[DFT-PBEsol] MoCrC2 in No. 164, neutral Cr vacancy defect, 36-atom simulation cell: mean outward NN displacement Δr around the defect = 0.069 Å, maximum displacement of a host atom from its unrelaxed position = 0.084 Å
[DFT-r2SCAN] ordered Mg0.8Zn0.2O in No. 166, neutral Mg vacancy defect (site 1 of 2), 40-atom simulation cell: mean outward NN displacement Δr around the defect = 0.131 Å, maximum displacement of a host atom from its unrelaxed position = 0.167 Å
[PBE+D3(BJ)] CuZnCl4 in No. 115, neutral Zn on the Cu site, 24-atom simulation cell: mean outward NN displacement Δr around the defect = 0.037 Å, maximum displacement of a host atom from its unrelaxed position = 0.042 Å
[DFT-r2SCAN] GeSi2N4 in No. 6, neutral N vacancy defect (site 5 of 8), 28-atom simulation cell: mean outward NN displacement Δr around the defect = -0.009 Å, maximum displacement of a host atom from its unrelaxed position = 0.051 Å